DFT results

tetragonal CuGaMg2S4 in I-42m was studied in hybrid DFT (HSE06), where its calculated band gap equals 3.01 eV.

Sr3CrN3 in P63/m was studied in hybrid DFT (HSE06), where its calculated band gap equals 0.00 eV.

monoclinic Au2Cd3K in C2/m was studied in DFT (r2SCAN), where its calculated band gap equals 0.00 eV.

triclinic Ca2O8Se3 in P-1 was studied in hybrid DFT (HSE06), where its calculated band gap equals 4.85 eV.

cubic Co4HfMn in F-43m was studied in DFT (r2SCAN), where its calculated band gap equals 0.00 eV.

EuPd2Al in Pnma was studied in DFT (r2SCAN), where its calculated band gap equals 0.00 eV.

Within hybrid DFT (HSE06), cubic Se4Sr3Zn in P-43m is found to have a calculated band gap of 2.57 eV.

Within DFT (r2SCAN), Zn2GeO4 in Pnma is found to have a calculated band gap of 2.70 eV. When Zn2GeO4 (R-3) is measured, the band gap is 4.68 eV.

Within hybrid DFT (HSE06), monoclinic ordered Ba0.25Sr0.75ZrO3 in Pm is found to have a calculated band gap of 5.15 eV.

orthorhombic BrLuSe in Pmmn was studied in hybrid DFT (HSE06), where its calculated band gap equals 3.10 eV.

monoclinic ordered Ba0.5Sr0.5La2BeO5 in P21 was studied in hybrid DFT (HSE06), where its calculated band gap equals 5.29 eV.

Within evGW0, MgMoN2 in P63/mmc is found to have a calculated band gap of 1.34 eV.

Within r2SCANh, tetragonal Ag16B8Ga7S32Sb in I-4 is found to have a calculated band gap of 1.82 eV.

tetragonal Rb4SiTe4 in P42/nmc was studied in hybrid DFT (HSE06), where its calculated band gap equals 2.49 eV.

tetragonal FeGaMgO4 in P4122 was studied in hybrid DFT (HSE06), where its calculated band gap equals 3.24 eV.

Within hybrid DFT (HSE06), monoclinic Ba3O6Se in C2/m is found to have a calculated band gap of 4.62 eV.

tetragonal AgAs2In3S2 in P-4m2 was studied in hybrid DFT (HSE06), where its calculated band gap equals 0.68 eV.

Within DFT (r2SCAN), Tb3AlC in Pm-3m (remark: 4f levels left out) is found to have a calculated band gap of 0.00 eV.

cubic CV3Zr3 in Fd-3m was studied in DFT (r2SCAN), where its calculated band gap equals 0.00 eV.

monoclinic C6H5O4N2F in P21/c was studied in hybrid DFT (HSE06), where its calculated band gap equals 4.54 eV.

Within r2SCAN+rVV10, BaZn2Sb2 in Pnma is found to have a calculated band gap of 0.06 eV.

Ag2B2SeS3 in C2 was studied in hybrid DFT (HSE06), where its calculated band gap equals 2.75 eV.

Within B3LYP, Ba7PdTa16O48 in C2 (no spin) is found to have a calculated band gap of 3.76 eV.

Within DFT (r2SCAN), Bi12GaO20 in I23 is found to have a calculated band gap of 0.00 eV.